First-principles data

We ran GGA-PBEsol on trigonal barium strontium iridium oxide Ba2Sr2Ir2O9 (P-3m1) (remark: doubtful: the cell and its end members may not have kept one structure) and found that its ΔH_mix relative to Ba4Ir2O9 (P-3m1) and Sr4Ir2O9 (P-3m1) is 31.96 meV atom⁻¹.